## hydroxylated (101) surface of α-cristobalite SiO$_2$, 4.9 OH nm⁻², all single silanols, reaction O-Ta(NMe2)4* + OH → O-Ta(NMe2)3(OH)* + NMe2 (ligand's substitution by a radical; following O-H* + Ta(NMe2)5 → O-Ta(NMe2)4* + HNMe2; the grafted Ta is bonded to one O of the surface), cell cross-section 1.63 nm² parallel to the surface
rev-vdW-DF2//r2SCAN+rVV10 results
remark: not checked against measurements; an electron probably moves on adsorption; the surface has already gained unpaired spins
energy of adsorption before reaction, with negative values for bound states: -2.84 eV